According to DFT-HSE06, Ir_{Si} in 4H-SiC (4H polytype, charge -1, spin 1, on the hexagonal site of Si, about Cs symmetry, nucleus: Ir with 4 C at 2.01 to 2.08 Å, part of the defect and with the most spin) (remark: transition-metal guests' couplings missed their lab check; the ground state is unsure; the orbital term is left out, and may be large; the isotropic part lacks core polarization; in a test radical the isotropic part was over 25% off the all-electron value) has an anisotropic ¹⁹³Ir hyperfine constant b (A∥ = a + 2b) of -13.2 MHz.

According to DD-PBE0 on HSE06 geometries, Ir_{i} in wurtzite GaN (charge 0, spin 1/2, about Cs symmetry, nucleus: Ir with 3 N at 1.99 to 2.44 Å and 5 Ga at 2.21 to 2.58 Å, part of the defect and with the most spin) (remark: transition-metal guests' couplings missed their lab check; the orbital term is left out, and may be large; the isotropic part lacks core polarization) has an anisotropic ¹⁹³Ir hyperfine constant b (A∥ = a + 2b) of -17.1 MHz.

According to DD-PBE0 on HSE06 geometries, Ir_{Hf} in m-HfO2 (charge -2, spin 1/2, about C1 symmetry, nucleus: Ir with 4 O at 1.93 to 2.08 Å and 1 Hf at 2.85 Å, part of the defect and with the most spin) (remark: transition-metal guests' couplings missed their lab check; this charge is never the stable one; the orbital term is left out, and may be large; the isotropic part lacks core polarization) has an anisotropic ¹⁹³Ir hyperfine constant b (A∥ = a + 2b) of -22.7 MHz.

At the DD-PBE0 on HSE06 geometries level, Ir_{Si} in β-Si3N4 (charge 0, spin 1/2, about Cs symmetry, nucleus: Ir with 5 N at 1.86 to 2.49 Å, part of the defect and with the most spin) (remark: transition-metal guests' couplings missed their lab check; the orbital term is left out, and may be large; the isotropic part lacks core polarization) shows an anisotropic ¹⁹³Ir hyperfine constant b (A∥ = a + 2b) of 21.1 MHz.